transition-state theory on r2SCAN+rVV10 gives tetrakis(dimethylamido)hafnium adsorbed on a full inhibitor layer of (dimethylamino)trimethylsilane (bound by SiMe3(NMe2) + H* → SiC3H9* + C2H7N; 0.7 per nm²) on methylated amorphous SiO2 with 2.8 × 10¹⁴ Si-CH3/cm² and 1.4 × 10¹⁴ OH/cm² (SiOCH model) (surface cell area 1.45 nm², p = 10 Pa) (remark: not checked against measurements; one patch of a glass that a learned potential made; the slab may have a lower form; with estimated vibrations) a log10(θ) at adsorption-desorption equilibrium for the intact molecule, 250 °C, reactions ignored of -7.8.